Computed values

Q: What does r2SCAN+rVV10 give for the band of the O-H stretch of hydrogen-bonded OH bonded to Hf and Si (one mode per cell) at the reacting site before the step O-HfCl3* + NH3 → O-HfCl2(NH2)* + HCl (earlier: HfCl4 binds at O-H and loses Cl as HCl) on (101)-oriented alpha-cristobalite SiO2 with 4.9 Q3 Si-OH surface sites per nm² (in-plane cell area of 1.6 nm²) (remark: not checked against measurements)?
A: The infrared intensity (per cell, field normal to the surface) is 0.4 km/mol.